Simulation summary

Compound	Symmetry	Case	Functional	Energy of substitution [eV]
orthorhombic HfSnS$_{4}$	Imma, no. 74	chromium atom occupying a tin lattice site (Cr$_\text{Sn}$), site fraction 1/4	PBEsol	-0.4